LaY4Al in P4/mmm | r²SCAN | avg. Bader charge (La) -0.20 e | avg. Bader charge (Y) 0.50 e | avg. Bader charge (Al) -1.80 e
In5NiSc in P4/mmm | r²SCAN | avg. Bader charge (Sc) 1.39 e | avg. Bader charge (Ni) -0.50 e | avg. Bader charge (In) -0.18 e
Ga2MgSc2 in P4/mbm | r²SCAN | avg. Bader charge (Sc) 1.44 e | avg. Bader charge (Mg) 1.18 e | avg. Bader charge (Ga) -2.03 e
Cr(NH3)4ICl2 in C2/m | r2SCAN+U+rVV10 | avg. Bader charge (Cr) 1.75 e | avg. Bader charge (N) -1.18 e | avg. Bader charge (H) 0.42 e | avg. Bader charge (I) -0.71 e | avg. Bader charge (Cl) -0.70 e
In4Sc5Y in P4/mmm | r²SCAN | avg. Bader charge (Sc) 1.01 e | avg. Bader charge (In) -1.34 e
La2Pd3CuP4 in P-4m2 | r²SCAN | avg. Bader charge (La) 1.65 e | avg. Bader charge (Pd) -0.36 e | avg. Bader charge (Cu) 0.18 e | avg. Bader charge (P) -0.60 e
CeLaSe3 in Pnma | r2SCAN+rVV10 | avg. Bader charge (La) 1.83 e | avg. Bader charge (Ce) 1.80 e | avg. Bader charge (Se) -1.21 e
BiIn2Pd5 in I4/mmm | r²SCAN | avg. Bader charge (Pd) -0.38 e | avg. Bader charge (In) 0.70 e | avg. Bader charge (Bi) 0.50 e
Fe4NbTa in F-43m | r²SCAN | avg. Bader charge (Ta) 0.78 e | avg. Bader charge (Nb) 0.86 e | avg. Bader charge (Fe) -0.41 e
AuKCsF6 in Cm | r²SCAN | avg. Bader charge (Cs) 0.94 e | avg. Bader charge (K) 0.93 e | avg. Bader charge (Au) 1.86 e | avg. Bader charge (F) -0.62 e
CuIrSrGe2 in I-4m2 | r²SCAN | avg. Bader charge (Sr) 1.40 e | avg. Bader charge (Ir) -1.02 e | avg. Bader charge (Cu) 0.01 e | avg. Bader charge (Ge) -0.19 e
CH8N3O3P in P21 | r2SCAN+rVV10 | avg. Bader charge (C) 1.84 e | avg. Bader charge (H) 0.39 e | avg. Bader charge (P) 3.65 e | avg. Bader charge (O) -1.52 e | avg. Bader charge (N) -1.34 e
Nd3Tl5 in Cmcm | r²SCAN | avg. Bader charge (Nd) 1.39 e | avg. Bader charge (Tl) -0.83 e
Pd4Pt2Au in C2/m | r²SCAN | avg. Bader charge (Pd) 0.09 e | avg. Bader charge (Pt) -0.12 e | avg. Bader charge (Au) -0.12 e
V4SnO12 in C2 | r²SCAN | avg. Bader charge (Sn) 2.68 e | avg. Bader charge (V) 2.30 e | avg. Bader charge (O) -0.99 e
Ga5IrSc3 in P-62m | r²SCAN | avg. Bader charge (Sc) 1.54 e | avg. Bader charge (Ir) -1.79 e | avg. Bader charge (Ga) -0.57 e
CrNi6Ag in P4/mmm | r²SCAN | avg. Bader charge (Cr) 0.87 e | avg. Bader charge (Ni) -0.12 e | avg. Bader charge (Ag) -0.17 e
AgSb2As in P4mm | r²SCAN | avg. Bader charge (Ag) -0.10 e | avg. Bader charge (Sb) 0.30 e | avg. Bader charge (As) -0.49 e
AgSmS2 in P43212 | r²SCAN | avg. Bader charge (Ag) 0.38 e | avg. Bader charge (Sm) 1.98 e | avg. Bader charge (S) -1.18 e
BaCu2(PO4)2 in P-1 | r2SCAN+U | avg. Bader charge (Ba) 1.71 e | avg. Bader charge (Cu) 1.30 e | avg. Bader charge (P) 3.86 e | avg. Bader charge (O) -1.50 e
Ag5Eu in P6/mmm | r²SCAN | avg. Bader charge (Eu) 1.37 e | avg. Bader charge (Ag) -0.27 e
CdS2O6F2 in P-3 | r2SCAN+rVV10 | avg. Bader charge (Cd) 1.52 e | avg. Bader charge (S) 4.10 e | avg. Bader charge (O) -1.38 e | avg. Bader charge (F) -0.72 e
Sn5Rh4 in Fmmm | r²SCAN | avg. Bader charge (Rh) -0.66 e | avg. Bader charge (Sn) 0.53 e
BaBi6O20P4 in P-1 | r²SCAN | avg. Bader charge (Ba) 1.65 e | avg. Bader charge (Bi) 2.06 e | avg. Bader charge (P) 3.86 e | avg. Bader charge (O) -1.47 e